First-principles data

formula & symmetry & case & method & remark & result \\
\hline
HfV3C2N2 & P3m1 & - & PBEsol & - & lowest ω$_{opt}$(Γ) (< 0 if imaginary) 109.2 cm-1; ab-plane electron-phonon resistivity at room temperature 68.67 micro-ohm cm; phonon-induced electrical resistivity in the c direction at room temperature 59.47 micro-ohm cm; electron-phonon coupling constant λ 0.747; electronic MFP λ$_{e}$ (T = 300 K) 1.827 nm \\
Mo2PtNi & P4/mmm & - & PET-OMat-S (machine-learned potential) & - & lowest ω$_{opt}$(Γ) (< 0 if imaginary) 117.4 cm-1 \\
Cu2ZnSiS4 & Pc & -1.5% biaxial strain in the (001) plane & PBEsol & - & lowest ω$_{opt}$(Γ) (< 0 if imaginary) 65.01 cm-1; mean electronic dielectric constant ε$_{∞}$ 7.766; directionally averaged long-wavelength refractive index 2.787 \\
ZrNiAl-type LaPdSn & - & uniaxial [11$\bar{2}$0] strain of +3% & PBEsol & - & lowest ω$_{opt}$(Γ) (< 0 if imaginary) 74.63 cm-1 \\
Hf$_{2}$N$_{2}$Se & Immm & - & r2SCAN+D3(BJ) & - & lowest ω$_{opt}$(Γ) (< 0 if imaginary) 53.18 cm-1; mean electronic dielectric constant ε$_{∞}$ 7.502; directionally averaged long-wavelength refractive index 2.739 \\
RbMgZnBO$_{3}$Br$_{2}$ & R3 & - & SevenNet-l3i5 (machine-learned potential) & - & lowest ω$_{opt}$(Γ) (< 0 if imaginary) 32.86 cm-1 \\
HfNbAsP & P6$_{3}$mc & - & PET-OMat-S (machine-learned potential) & - & lowest ω$_{opt}$(Γ) (< 0 if imaginary) 82.76 cm-1 \\
BeCd$_{3}$S$_{4}$ & P$\bar{4}$3m & (001) biaxial strain, ε = +0.5% & PBEsol & - & lowest ω$_{opt}$(Γ) (< 0 if imaginary) 54.54 cm-1; mean electronic dielectric constant ε$_{∞}$ 6.143; directionally averaged long-wavelength refractive index 2.478; Δn (n$_{e}$ − n$_{o}$) -0.008 \\
KAgZn$_{3}$O$_{4}$ & Cm & (010) biaxial strain, ε = +1.6% & r2SCAN & - & lowest ω$_{opt}$(Γ) (< 0 if imaginary) -44.38 cm-1 \\
Sc$_{4}$Zn$_{3}$AgSn$_{4}$ & Imm2 & - & r2SCAN & - & lowest ω$_{opt}$(Γ) (< 0 if imaginary) -66.24 cm-1 \\
LuRuIrGa$_{2}$ & I$\bar{4}$m2 & - & PBEsol & - & lowest ω$_{opt}$(Γ) (< 0 if imaginary) 31.93 cm-1 \\
Ba2IrZnO6 & Fm-3m & at 3 GPa & PBEsol & not the ground state & lowest ω$_{opt}$(Γ) (< 0 if imaginary) 108.6 cm-1 \\